Computed values

[DD-PBE0 on HSE06 geometries] alpha-quartz SiO2 (P3221), P on Si's site next to interstitial O, charge 0, spin 1/2, about C2 symmetry, nucleus: O with 1 P at 1.57 Å, part of the defect and with the most spin: isotropic ¹⁷O hyperfine coupling a = -52.2 MHz, axial ¹⁷O hyperfine coupling b (A∥ = a + 2b) = -135 MHz, quadrupole coupling eQVzz/h of ¹⁷O = -11.5 MHz, net spin on the atom (in its Voronoi cell) = 0.846 electrons
[HSE06 hybrid DFT] monoclinic HfO2 (P21/c, no. 14), interstitial W atom (W_{i}), charge -1, spin 1/2, about C1 symmetry, nucleus: O with 3 Hf at 2.10 to 2.17 Å and 1 W at 2.17 Å, 2.17 Å from the atom with the most spin: isotropic ¹⁷O hyperfine coupling a = -3.16 MHz, axial ¹⁷O hyperfine coupling b (A∥ = a + 2b) = -2.83 MHz, quadrupole coupling eQVzz/h of ¹⁷O = -2.16 MHz, field-gradient asymmetry η = 0.60, net spin on the atom (in its Voronoi cell) = 0.019 electrons, net p spin on the atom (in its PAW sphere) = 0.008 electrons